DFT results

We ran HSE06 on tetragonal NpIr<sub>2</sub>Si<sub>2</sub> (space group P4/nmm, no. 129) (uniaxial strain ∥ [001]: +2.25%, transverse dimensions constant) (remark: not the ground state) and found that its magnetic moment per atom is 0.79 μB/atom.
We ran r²SCAN+SOC on cubic TiTaFeCo (space group F-43m, no. 216) ((001)-plane biaxial strain: -2%) and found that its magnetic moment per atom is 0.46 μB/atom.
When tetragonal IrCo<sub>8</sub> (space group I4/mmm, no. 139) is calculated with vdW-DF-cx, the magnetic moment per atom is 1.41 μB/atom.
When Mn2Pd3Ag4Au2 (space group C2/m) (spins ferromagnetic) is calculated with LDA, the magnetic moment per atom is 0.77 μB/atom.
When tetragonal MnPd<sub>3</sub>Zn<sub>4</sub> (space group P4/mmm, no. 123) (under biaxial strain of +2% in the (001) plane, other dimensions fixed) is calculated with PBEsol, the magnetic moment per atom is 0.38 μB/atom.
We ran PBEsol on isoferroplatinum (FePt<sub>3</sub>) ((001)-plane biaxial strain: -1.6%) (remark: not the ground state) and found that its magnetic moment per atom is 1.06 μB/atom. Experiment gives unstrained FePt3 (disordered fcc, Fm-3m) a saturation moment per atom of 1 μB (disordered by cold working, low temperature).
When MnCo2Ni9 (space group P4/mmm) is calculated with LDA, the magnetic moment per atom is 1.04 μB/atom.
When tetragonal Cs<sub>2</sub>IrBr<sub>5</sub> (space group P4/mmm, no. 123) is calculated with WC, the magnetic moment per atom is 0.00 μB/atom.
When monoclinic WV<sub>2</sub>O<sub>6</sub> (space group C2, no. 5) is calculated with HSE06 (remark: not the ground state), the magnetic moment per atom is 0.44 μB/atom.
When cubic CuFe<sub>5</sub>Se<sub>8</sub> (space group F-43m, no. 216) is calculated with M06-SX (remark: doubtful: the run may have ended in a false, metastable or unconverged electronic or spin state), the magnetic moment per atom is 0.51 μB/atom.
We ran r2SCAN on tetragonal YLuCr<sub>2</sub>O<sub>8</sub> (space group I-4m2, no. 119) (magnetic moments reversed on every other (001) plane) and found that its magnetic moment per atom is 0.00 μB/atom.
When tetragonal La<sub>2</sub>CrCo<sub>3</sub>P<sub>4</sub> (space group P-4m2, no. 115) is calculated with r2SCAN (remark: doubtful), the magnetic moment per atom is 0.25 μB/atom.